We ran BEEF-vdW on Mo2CuRh (#123) and found that its volume is 14 Å3/atom.